Task: estimate the PET-MAD-S 1.6 (machine-learned potential) result for the (11-20) surface plane of Hf3N (No. 182) (slab thickness = 11.0 Å).
Answer: surface energy 2.82 J/m2

Task: estimate the PBEsol result for the (1 1 0) surface plane of zinc blende beryllium oxide (slab thickness = 5.4 Å).
Answer: electron affinity 1.62 eV
Experimentally, BeO (P63mc) has an electron affinity of 1.5 eV.